Formula	Method	Remark	0 K thermochemical threshold energy [eV]
gas-phase dissociative ionization e⁻ + Si(OMe)2(OtBu) → Si(OMe)(OtBu)⁺ + OCH3 + 2 e⁻	ωB97M-V//ωB97X-D3(BJ)	not checked against measurements	10.91
gas-phase EI fragmentation pathway POI2 + e⁻ → PI2 + O⁺ + 2e⁻	CCSD(T)//ωB97X-D3(BJ)	not checked against measurements	18.31